Computed values

Formula, Case, Theory, Remark, Result
amorphous HfO2 with 6.7 OH per nm², "reaction C3H9Si* + H2O → C3H10OSi + H* at a full inhibitor layer of chlorotrimethylsilane (bound by SiMe3Cl + H* → SiC3H9* + HCl; 2.5 per nm²), 1.19 nm² cell, gas at 10 Pa", transition-state theory on rev-vdW-DF2//r2SCAN+rVV10, r2SCAN+rVV10 missed its lab check on layers' densities and losses; one patch of a glass that a learned potential made; with estimated vibrations, log10 of the rate constant from the adsorbed state in s⁻¹ at 250 °C -6.7
a-SiO2 with an OH site density of 4.1 sites/nm², "reaction [C7H17NO2Si]H* + HfCl4 → [C7H17NO2Si]HfCl3* + HCl at a full inhibitor layer of (3-aminopropyl)triethoxysilane (bound by APTES + H* → SiC7H18NO2* + C2H6O; 1.4 per nm²), 10 Pa gas pressure, 1.45 nm² cell", transition-state theory on ωB97M-V//r2SCAN+rVV10, "not checked against measurements; from a constrained structure, not a true saddle; one patch of a glass that a learned potential made; the products lie above the transition state; the slab has a lower form; with estimated vibrations", log10 of the rate constant from the adsorbed state in s⁻¹ at 250 °C -0.5
a-Si3N4 slab terminated by NH2 (4.3 nm⁻²) and NH (4.3 nm⁻²), "reaction Mo(CO)6 → MoC6O6(NH2)* (in which the surface's Si-N bond parts, with what it took from the surface in brackets) at a full inhibitor layer of benzenethiol (bound by PhSH + NH2* → C6H5S* + NH3; 3.4 per nm²), less one molecule per cell,, 10 Pa gas pressure, 1.16 nm² cell", transition-state theory on rev-vdW-DF2//r2SCAN+rVV10, not checked against measurements; its edge-sharing tetrahedra may be unusually reactive; one patch of a glass that a learned potential made; the slab has a lower form; with estimated vibrations, log10 of the rate constant from the adsorbed state in s⁻¹ at 250 °C -2.8
clean tungsten (110) surface, "reaction HfCl4 → HfCl3* + Cl* at a full inhibitor layer of bis(dimethylamino)dimethylsilane (bound by SiMe2(NMe2)2 → SiC4H12N* + C2H6N*; 1.3 per nm²), less one molecule per cell,, 10 Pa gas pressure, 1.48 nm² cell", transition-state theory on optB88-vdW//r2SCAN+rVV10, not checked against measurements; with estimated vibrations, log10 of the rate constant from the adsorbed state in s⁻¹ at 250 °C 10.5
bare Mo(110), "reaction EtOH → C2H5O* + H* (by C-H scission; EtOH = ethanol), 1.12 nm² cell, gas at 10 Pa", transition-state theory on optB88-vdW//r2SCAN+rVV10, r2SCAN+rVV10 missed its lab check on sticking probabilities; with estimated vibrations, log10 of the rate constant from the adsorbed state in s⁻¹ at 250 °C 7.4
a-Al2O3 with an OH site density of 7.2 sites/nm², "reaction [C2H3O2]* + MoO2Br2 → Br* + [C2H3O2]MoO2Br* at a full inhibitor layer of acetic acid (bound by AcOH + OH* → C2H3O2* + H2O; 5.4 per nm²), 10 Pa gas pressure, 1.11 nm² cell", transition-state theory on HSE06-D3(BJ)//r2SCAN+rVV10, "not checked against measurements; from a constrained structure, not a true saddle; one patch of a glass that a learned potential made; the reference layer relaxed to a lower form; the slab has a lower form; with estimated vibrations", log10 of the rate constant from the adsorbed state in s⁻¹ at 400 °C 2.2
a-TiO2 with an OH site density of 4.1 sites/nm², "reaction Hf(OiPr)4 → Hf(OiPr)3* + OiPr* (Hf(OiPr)4 = tetraisopropoxohafnium), 10 Pa gas pressure, 1.46 nm² cell", transition-state theory on ωB97M-V//r2SCAN+rVV10, r2SCAN+rVV10 missed its lab check on sticking probabilities; a lower path may exist; one patch of a glass that a learned potential made, log10 of the rate constant from the adsorbed state in s⁻¹ at 250 °C 5.9
bare TiN(100), "reaction RuCp2 → C10H9Ru* + H* (by C-H scission, on the surface's metal atoms; RuCp2 = bis(cyclopentadienyl)ruthenium) at a full inhibitor layer of pyridine (bound by pyridine → C5H4N* + ½ H2; 4.5 per nm²), 1.78 nm² cell, gas at 10 Pa", transition-state theory on optB88-vdW//r2SCAN+rVV10, "not checked against measurements; from a constrained structure, not a true saddle; other bonds change too; with estimated vibrations", log10 of the rate constant from the adsorbed state in s⁻¹ at 250 °C -31.3